First-principles data

anti-CdI2-type Ti2O (space group P-3m1) by PBEsol -> 300 K lattice-scattering resistivity in the basal plane 33.19 μΩ cm, c-axis resistivity due to electron-phonon scattering at 300 K 13.96 μΩ cm, electron-phonon coupling constant λ 0.269, 300 K electron mean free path 7.139 nm
trigonal MoHfCN (space group P31m) by r2SCAN -> 300 K lattice-scattering resistivity in the basal plane 105.2 μΩ cm, c-axis resistivity due to electron-phonon scattering at 300 K 90.99 μΩ cm, electron-phonon coupling constant λ 0.851, 300 K electron mean free path 2.147 nm